Calculated properties

1. rutile SnO2 (space group No. 136), chlorine on the oxygen site: HSE06 distance from the Cl atom to its nearest neighbour, Sn (charge +1) 2.36 Å, displacement of the Cl atom from the lattice site (charge +1) 0.30 Å
2. DEA reaction of an isolated Ir(NH3) molecule yielding Ir⁻ and neutral NH3: PBE0-D3(BJ)//ωB97X-D3(BJ) (remark: not checked against measurements) thermochemical threshold energy at 0 K -0.47 eV
3. isolated neutral Mg–Xe atom pair, lowest electronic state found, relative to the separate atoms: scalar-relativistic r2SCAN (remark: not checked against measurements) interaction energy (1.1 Å apart) 84.58 eV, interaction energy (1.2 Å apart) 60.70 eV, interaction energy (1.3 Å apart) 44.38 eV, interaction energy (1.4 Å apart) 32.66 eV, interaction energy (1.5 Å apart) 24.03 eV, interaction energy (1.6 Å apart) 17.64 eV
4. (-111) facet of monoclinic HfO2 hydroxylated to 2.3 terminal and 2.3 bridging OH sites per nm², band of the antisymmetric Hf-O stretch of O bonded to three Hf (mixed with the skeletal bend at Hf bonded to Br and six O; one mode per cell) at the reacting site after the step O-H* + HfBr4 → O-HfBr3* + HBr, 1.3 nm² cell: rev-vdW-DF2 (remark: such values missed their lab check in r2SCAN+rVV10; the product may have lower forms) harmonic wavenumber 646 cm-1
5. gaseous Ga(PH3)⁻, triplet, anion of: (phosphine)gallium: ωB97M-V//ωB97X-D3(BJ) (remark: the singlet is spin-contaminated, so the true gap is probably about twice this) electronic energy of the singlet relative to the triplet 0.13 eV
6. pristine TiN(100), reaction [C5H7O2]* + Ru(EtCp)(dmpd) → dmpd* + [C5H7O2]Ru(EtCp)* (Ru(EtCp)(dmpd) = (2,4-dimethylpentadienyl)(ethylcyclopentadienyl)ruthenium) at a full inhibitor layer of acetylacetone (enol) (bound by Hacac → C5H7O2* + ½ H2; 3.4 per nm²), 1.78 nm² cell: r2SCAN+rVV10 (remark: not checked against measurements; from a constrained structure, not a true saddle; its electronic state is in doubt) activation barrier (from the adsorbed state) 6.56 eV
7. wurtzite Al0.67Sc0.33N in which Ca replaces 8.33% of the cations and O replaces 8.33% of the anions, stress-free, one quasi-random Al28Sc16Ca4N44O4 cell, single domain: r2SCAN+rVV10 clamped-ion piezoelectric constant e33 -0.46 C/m², internal-strain part of the piezoelectric constant e33 2.86 C/m², clamped-ion elastic constant C33 342 GPa
8. a-TiO2 (4.1 OH/nm²), HfCl4 adsorbed, 1.46 nm² cell: ωB97M-V//r2SCAN+rVV10 (remark: not checked against measurements; one patch of a glass that a learned potential made) molecular adsorption energy (negative if bound) -2.22 eV